[r²SCAN+U] Cr3O13P3 [P21/m, No. 11]: formation energy = -2.3 eV/atom
[r2SCAN] Ga3Pd4YSr2 [P-4m2, No. 115]: field gradient Vzz (Sr) = 1.81 ×10²¹ V/m², field gradient's asymmetry (Sr) = 0.01, quadrupole coupling size (Sr) = 13.4 MHz, highest NQR line (Sr) = 2.23 MHz, field gradient Vzz (Y) = 8.43 ×10²¹ V/m², field gradient's asymmetry (Y) = 0.00
[r2SCAN] InCu2La [Fm-3m, No. 225]: interband ε2 (0.5 eV) = 44, interband ε2 (0.75 eV) = 33, interband ε2 (1 eV) = 25, interband ε2 (1.25 eV) = 34, interband ε2 (1.5 eV) = 37, interband ε2 (2 eV) = 19
[r²SCAN+rVV10] Ba(SH)2 [P-3m1]: distance to the next valence band = 0.00 eV